Formula; Space group; Theory; Formation enthalpy [eV per atom]; lab value
Ga4As3P; I-42m; r2SCAN; -0.47; -
Hf4PtSi5; P4/m; r2SCAN; -0.65; -
FePO4; I-4; r2SCAN+U; -2.17; FePO4 (heterosite, Pnma): formation enthalpy -299.6 kcal/mol
YZr2Te3; I4/mmm; r2SCAN+rVV10; -0.98; -
ScS2; P2; r2SCAN+rVV10; -1.77; -
Ni5SiB2; I4/mcm; r2SCAN; -0.36; -
AlBSF4; Fmmm; r2SCAN+rVV10; -2.78; -
Rh5Ge3; Pbam; r2SCAN; -0.47; -